DFT results

HfZrTiSe6 (space group P312), at 2 GPa by r²SCAN+D3(BJ) (remark: without LO-TO splitting) → highest-frequency Γ mode without LO–TO splitting 269 cm-1
Mg2Pb5S4Se3 (space group R3m) by GGA-PBEsol → atomic volume 24.5 Å³/atom